We ran r²SCAN on NiPtSi4 (P4/mmm, no. 123) and found that its G-modulus is 37 GPa and its Young's modulus of elasticity is 104 GPa.
We ran r2SCAN+rVV10 on KHC2O (P1, no. 1) and found that its G-modulus is 24 GPa and its Young's modulus of elasticity is 60 GPa.
When NaO8Pd6 (Pm-3, no. 200) is calculated with r²SCAN, the G-modulus is 53 GPa and the Young's modulus of elasticity is 146 GPa.
When CdSe5Zn4 (I-4, no. 82) is calculated with r2SCAN+rVV10, the G-modulus is 26 GPa and the Young's modulus of elasticity is 68 GPa.
When As3Hf2Si (P-4m2, no. 115) is calculated with r²SCAN, the G-modulus is 61 GPa and the Young's modulus of elasticity is 157 GPa.
When fcc La (Fm-3m) is calculated with GGA-PBEsol, the G-modulus is 18 GPa and the Young's modulus of elasticity is 43 GPa. Experimentally, La (P63/mmc) has a shear modulus of 14.7 GPa (low reliability). Experimentally, La (dhcp, P63/mmc) has a Young's modulus of 38 GPa.
We ran r²SCAN on GeNb3 (P4/mmm, no. 123) and found that its G-modulus is 42 GPa and its Young's modulus of elasticity is 116 GPa.
When Se5SrZn4 (P2_13, no. 198) is calculated with r²SCAN, the G-modulus is 25 GPa and the Young's modulus of elasticity is 63 GPa.